Relaxed structures from a DFT study of the reaction Al(CH3)3* → Al(CH3)2* + CH3* on Al/Ni-terminated NiAl(110) precovered with 1.2 dmap per nm²

They can include metastable forms and reference structures, such as a clean host or a free molecule. Learned potentials proposed many of the starting structures, and made any amorphous part.

A slab (Al56C10H24N2Ni56O2), relaxed in rev-vdW-DF2 with the first 56 atoms held:
150
Lattice="14.112 0 0 -4.704 11.6418 0 0 0 25" pbc="T T F"
Ni 0 0 6
Ni 7.056 0 6
Al 4.704 0.832 6
Al 11.76 0.832 6
Ni 2.352 1.663 6
Ni 9.408 1.663 6
Al 0 2.495 6
Al 7.056 2.495 6
Ni 4.704 3.326 6
Ni 11.76 3.326 6
Al 2.352 4.158 6
Al 9.408 4.158 6
Ni 0 4.989 6
Ni 7.056 4.989 6
Al -2.352 5.821 6
Al 4.704 5.821 6
Ni 2.352 6.652 6
Ni 9.408 6.652 6
Al 0 7.484 6
Al 7.056 7.484 6
Ni -2.352 8.316 6
Ni 4.704 8.316 6
Al 2.352 9.147 6
Al 9.408 9.147 6
Ni 0 9.979 6
Ni 7.056 9.979 6
Al -2.352 10.81 6
Al 4.704 10.81 6
Ni 3.528 0 8.037
Ni 10.584 0 8.037
Al 1.176 0.832 8.037
Al 8.232 0.832 8.037
Ni 5.88 1.663 8.037
Ni 12.936 1.663 8.037
Al 3.528 2.495 8.037
Al 10.584 2.495 8.037
Ni 1.176 3.326 8.037
Ni 8.232 3.326 8.037
Al -1.176 4.158 8.037
Al 5.88 4.158 8.037
Ni 3.528 4.989 8.037
Ni 10.584 4.989 8.037
Al 1.176 5.821 8.037
Al 8.232 5.821 8.037
Ni -1.176 6.652 8.037
Ni 5.88 6.652 8.037
Al 3.528 7.484 8.037
Al 10.584 7.484 8.037
Ni 1.176 8.316 8.037
Ni 8.232 8.316 8.037
Al -1.176 9.147 8.037
Al 5.88 9.147 8.037
Ni -3.528 9.979 8.037
Ni 3.528 9.979 8.037
Al 1.176 10.81 8.037
Al 8.232 10.81 8.037
Ni 9.406 1.647 10.035
Al 7.056 2.492 10.047
Ni 11.748 3.312 10.025
Al 9.402 4.143 10.048
Ni 7.079 4.992 10.045
Al 4.719 5.825 10.041
Ni 4.709 8.316 10.018
Ni 0.014 9.979 10.035
Al -2.335 10.815 10.03
Ni 9.408 11.626 10.019
Ni 7.071 0 10.05
Al 4.724 0.816 10.06
Al 11.758 0.819 10.065
Ni 2.362 1.679 10.102
Al -0.014 2.486 10.063
Ni 4.687 3.321 10.081
Al 2.355 4.152 10.089
Ni 0.036 4.995 10.092
Al -2.339 5.794 10.053
Ni 2.346 6.63 10.083
Ni 9.401 6.633 10.149
Al 0.012 7.489 10.052
Al 7.063 7.476 10.079
Ni -2.372 8.302 10.08
Al 2.363 9.147 10.058
Al 9.405 9.122 10.094
Ni 7.065 9.962 10.05
Al 4.714 10.801 10.068
Ni -3.443 10.038 11.937
Ni 5.931 1.646 11.991
Ni 12.921 1.643 12
Ni 1.062 3.316 11.996
Ni 8.256 3.28 11.966
Ni 10.554 4.93 11.96
Ni 3.596 5.083 11.967
Ni -1.121 6.638 11.963
Ni 5.9 6.62 11.984
Ni 1.2 8.32 11.978
Ni 8.136 8.309 12.035
Ni 3.532 9.979 11.996
Ni -1.168 11.611 11.982
Ni 5.88 11.624 11.999
Al 1.148 0.796 12.14
Al 5.926 4.139 12.125
Al 3.563 7.511 12.133
Al 8.223 10.83 12.14
Al 8.254 0.809 12.201
Al 3.63 2.381 12.183
Al 10.593 2.465 12.188
Al -1.221 4.147 12.161
Al 10.694 7.373 12.188
Al -1.124 9.132 12.162
Al 5.858 9.136 12.191
Al 1.184 10.805 12.199
Al 8.218 5.743 12.436
Al 1.188 5.868 12.399
O 2.768 3.474 13.376
O 9.663 8.062 13.509
N 1.329 5.713 14.686
N 8.23 5.791 14.731
C 2.701 3.559 14.803
H 0.573 3.757 14.796
H 7.368 3.852 14.807
H -0.787 5.678 14.85
H 3.395 6.206 14.783
H -0.055 7.301 14.846
H 6.922 7.466 14.834
H 9.144 3.884 14.85
H 6.13 5.886 14.876
H 10.315 5.891 14.905
H 2.277 7.585 14.898
C 9.604 7.919 14.923
H 1.794 1.613 15.141
H 3.575 1.604 15.143
H 3.604 4.106 15.14
C 1.439 4.317 15.19
C 8.237 4.389 15.21
C 0.063 6.273 15.214
C 7.004 6.447 15.234
C 2.438 6.542 15.205
C 9.441 6.448 15.288
H -2.363 7.925 15.258
H 8.73 8.5 15.271
H -3.118 9.538 15.254
C 2.688 2.178 15.448
C -3.253 8.493 15.57
H 1.365 4.339 16.297
H 8.207 4.37 16.316
H 0.08 6.265 16.321
H 2.473 6.485 16.31
H 7.009 6.469 16.341
H 9.42 6.347 16.393
H 2.689 2.267 16.545
H -3.329 8.461 16.668
